First-principles data

With r2SCAN + one-dimensional multiphonon theory with HSE06 coupling, we obtain for Au on Ga's site in zinc-blende GaAs in F-43m (net spin 1 μB at charge -1 and 0 μB at charge -2) (remark: other routes probably dominate; such values missed their lab check badly, and real capture can be far faster) a direct MPE electron capture cross section at 300 K (initial charge -1) of 2.2e-18 cm².

With ωB97X-D3(BJ), we obtain for the pre-reaction complex of the gas-phase protolysis InF3 + CH3C(O)OH → In(CH3C(O)O)F2 + HF (calculated as a singlet) a ΔS(298 K, 1 bar) relative to separated reactants of -162.2 J/(mol K) and a net charge of the first reactant fragment from Hirshfeld population analysis of -0.17 e.

With RPBE//r2SCAN+rVV10, we obtain for the etch step *TiF2 + HF(g) → *TiF2-F + H (on 1 O) (HF splitting its H-F bond; once the site has reacted with 2 HF) on SrTiO3(001) (tetragonal phase, TiO2 termination, no adsorbates) (surface area of 1.21 nm² per cell) (remark: not checked against measurements; a barrierless path may exist; a lower path may exist; the reference surface relaxed to a lower form) an energy of the transition state relative to the isolated reactants of 0.08 eV.

With PBE0-D3(BJ)//ωB97X-D3(BJ), we obtain for the reactant complex of the gas-phase ligand exchange Zr(N(CH3)2)4 + SiH2Cl2 → Zr(N(CH3)2)3Cl + SiH2ClN(CH3)2 (calculated as a singlet) (remark: not checked against measurements) a H − H(separated reactants) at 298 K of -47.2 kJ mol⁻¹.

With DFT (r2SCAN), we obtain for an O atom (bonded to 2 In and 1 Ga; to 3 In and 1 Ga without the defect; 2.69 Å from the defect) at an O vacancy holding one H (charge -1; as H on metal; the missing O was bonded to 2 In and 1 Ga; nearest metals Ga at 1.6 Å, In at 1.6 Å, In at 2.8 Å, Ga at 3.2 Å and Zn at 3.5 Å) in non-crystalline In–Ga–Zn oxide with [In]:[Ga]:[Zn] = 2:1:2 (remark: such values missed their lab check; a learned potential made the glass; it may ionize in a larger cell; metals trap two of the electrons, and in HSE06 such forms are almost never as stable as charge +1) a ¹⁷O NMR quadrupolar coupling parameter C_Q of 4.15 MHz and a η (EFG) of 0.44.

With ωB97X-D3(BJ), we obtain for Ru(OH)Cl3 + H2O → Ru(OH)2Cl2 + HCl (gas-phase protonolysis) a ΔSr(T = 298 K, P = 1 bar) of -16.1 J/(mol K) and a ZPE contribution to the enthalpy of reaction of -1.7 kJ mol⁻¹.

With r2SCAN+rVV10//rev-vdW-DF2, we obtain for the reaction Hf(CH2)(CH3)Cp2* → Hf(CH3)Cp2* + CH2* on Si-terminated HfSi(210) (axes b < c < a) (remark: the same calculation in rev-vdW-DF2 missed its lab check) an intrinsic activation energy of the surface step, from the adsorbed reactant of 0.98 eV.

Calculations on an O atom (bonded to 2 In and 1 Ga; 3.27 Å from the defect) at an O vacancy (charge 0; the missing O was bonded to 2 In, 1 Ga and 1 Zn; nearest metals Zn at 1.5 Å, Ga at 1.7 Å, In at 2.2 Å, In at 2.7 Å and In at 3.2 Å) in non-crystalline In–Ga–Zn oxide with [In]:[Ga]:[Zn] = 3:2:1 with HSE06 on r2SCAN geometries (remark: such values missed their lab check; a learned potential made the glass) yield a ¹⁷O NMR quadrupolar coupling parameter C_Q of 4.05 MHz.

With DFT (r2SCAN), we obtain for Se-substituted 3C-SiC (F-43m) at a doping level of 1.5×10²¹ atoms/cm³ (3.12% of C lattice positions) (periodically repeated neutral dopants, lattice constants fixed at the undoped r2SCAN values, no SOC) (remark: not checked against measurements) a Fermi-surface spectral weight of the unfolded band of 61 %, a contribution of selenium orbitals to the band on the Fermi surface (FS) of 4.1 % and a contribution of the replaced host atom to the band at the Fermi surface before doping of 0.9 %.

With DFT (r2SCAN), we obtain for a freestanding 3.15 nm (100) film of cubic OsAl in Pm-3m (21 atomic layers, Al-terminated on both sides, T = 300 K, transport along [010], projected onto atomic spheres) a relative contribution of atomic layer 1 from the top (aluminum) to the ballistic conductance of 0.3 %, a relative contribution of atomic layer 2 from the top (osmium) to the ballistic conductance of 6.1 %, a relative contribution of atomic layer 3 from the top (aluminum) to the ballistic conductance of 0.2 %, a relative contribution of atomic layer 4 from the top (osmium) to the ballistic conductance of 10.3 %, a relative contribution of atomic layer 5 from the top (aluminum) to the ballistic conductance of 0.3 % and a relative contribution of atomic layer 6 from the top (osmium) to the ballistic conductance of 10.9 %.

Calculations on the band of the antisymmetric Ru-C stretch of C bonded to O and Ru (one mode per cell) at the reacting site before the step O-Ru(C5H5)(CO)2* + H2O → O-Ru(OH)(CO)2* + CpH (earlier: RuCpEt(CO)2 binds at O-H and loses Et as C2H6) on hydroxylated α-cristobalite SiO2(101) (single silanols, 4.9 OH/nm²) (in-plane cell area of 1.6 nm²) with rev-vdW-DF2 (remark: such values missed their lab check in r2SCAN+rVV10) yield a wave number (harmonic) of 490 cm⁻¹.

Calculations on a Zn atom (bonded to 4 O at 1.88 to 2.04 Å) in amorphous Ga-Zn-O with Ga:Zn = 1:5 (defect-free quenched configuration #4) with HSE06 on r2SCAN geometries (remark: such values missed their lab check; a learned potential made the glass) yield a ⁶⁷Zn quadrupole coupling constant (C_Q) of 24.9 MHz.

Calculations on SiH2I2 on a Ge(100)-(2×1) slab whose dimers each hold one OH and one H, with all OH on the same side of the row (molecularly adsorbed at 0.78 per nm²) with r2SCAN+rVV10 (remark: at best metastable, as a reacted form is lower in r2SCAN+rVV10) yield a surface deformation energy of 0.28 eV, an adsorbate distortion energy of 0.75 eV, an interaction energy (E_int) of the distorted fragments, adsorbate and surface of -1.68 eV, an E_ads,nl (nonlocal dispersion part of the adsorption energy) of -0.39 eV, a ΔZPVE upon adsorption of 0.03 eV and an ω_max of the adsorbate (harmonic) of 2243 cm⁻¹.

With G0W0@ωB97X-D3(BJ)//ωB97X-D3(BJ), we obtain for gaseous In(OAc)2 (name: bis(acetato)indium) (remark: not checked against measurements) a BE of occupied level 19 (levels counted from the highest, degeneracies grouped) of 24.8 eV, a BE of occupied level 20 (levels counted from the highest, degeneracies grouped) of 30.2 eV and a BE of occupied level 21 (levels counted from the highest, degeneracies grouped) of 33.2 eV.

With DFT (r2SCAN), we obtain for a Mg_Sc-Zr_Sc pair in cubic Sc2O3 in Ia-3 (0 charge state, at the Sc site coordinated by 6 O (2.12 Å) and the one coordinated by 6 O (2.08–2.16 Å)) (remark: such values missed their lab check) a defect-induced change in the 1s binding energy of one oxygen atom 3.1 Å from the center of the defect (initial-state model, relative to the perfect crystal) of 0.35 eV, a ΔEB(O 1s) relative to the perfect crystal (initial state, mean of 2 atoms 3.5 Å from the defect centre) of -0.37 eV and a defect-induced change in the 1s binding energy of one oxygen atom 3.6 Å from the center of the defect (initial-state model, relative to the perfect crystal) of 0.31 eV.

Calculations on interstitial N next to a vacancy of Si in HfSi2 in Cmcm (vacancy on the 4c Si site whose nearest neighbor is Si at 2.39 Å) with DFT-PBEsol (remark: not checked against measurements) yield a relative formation energy of N (most stable site = 0) under extreme Hf-rich conditions, at which a native defect forms at no energy cost of 0.00 eV, a relative formation energy of N (most stable site = 0) under extreme Si-rich conditions, at which a native defect forms at no energy cost of 1.71 eV and a formation energy relative to the most stable N site, at the midpoint of the chemical potential range of 0.00 eV.